Calculated properties

r²SCAN predicts that W substituting on the Si site at the (211) twin interface in C11b-type MoSi₂ (Si-site substitution at the site of greatest compression, GB area per solute 0.85 nm²) (remark: not checked against measurements) has an impurity segregation energy with respect to a substitutional lattice site in bulk MoSi₂ (negative if bound) of -1.59 eV.